First-principles data

| compound | symmetry | case | functional | remark | result |
|---|---|---|---|---|---|
| SrNb2C2 | P2/m | - | r2SCAN | - | shortest bond length from C to its first coordination sphere 2.004 Å; longest center-to-vertex distance in the C coordination polyhedron 2.173 Å |
| tetragonal TaSbO₅ | No. 107 | - | r2SCAN | doubtful | hole conductivity effective mass (directional harmonic mean) 1.486 m₀ |
| orthorhombic GaIn₃PSb₂As | No. 25 | -3% uniaxial strain along [001] | r2SCAN | - | mean atomic volume 29.2 Å3/atom |
| Ge3Si2C | Imm2 | at 5 GPa | PBEsol | - | longest center-to-vertex distance in the Si coordination polyhedron 2.299 Å; relative volume change -4.449 % |